Calculated properties

r2SCAN, at 300 K with vibrations predicts that Ta$_3$HfO$_6$ (space group #148) has a r2SCAN volume at 300 K including vibrational effects of 13.98 Å^3/atom.

r2SCAN, at 300 K with vibrations predicts that Al$_2$Cr$_3$V$_3$ (space group #230) has a r2SCAN volume at 300 K including vibrational effects of 13.83 Å^3/atom.